First-principles data

## AuAgSr<sub>2</sub>O<sub>4</sub> in C2/m, no. 12
hybrid DFT (HSE06) results
theoretical widest gap near the Fermi level: 2.661 eV
theoretical gap between filled and empty levels: 2.661 eV

## InZr<sub>2</sub> in P6<sub>3</sub>/mmc, no. 194, neutral zirconium vacancy (14-fold site), 36 atoms/cell
DFT (r2SCAN) results
mean outward shift of the defect site's first shell of neighbours: -0.010 Å
largest shift of a host atom: 0.247 Å

## Ca2RhGeSn in C2/m, V(Ge)^0 defect, cell size N_atoms = 30
DFT (r2SCAN) results
mean outward shift of the defect site's first shell of neighbours: 0.336 Å
largest shift of a host atom: 0.461 Å

## stannite SnHgCu<sub>2</sub>Te<sub>4</sub>, scandium substituting for tin, 1 out of 4
DFT-PBEsol results
theoretical gap between filled and empty levels: 0.000 eV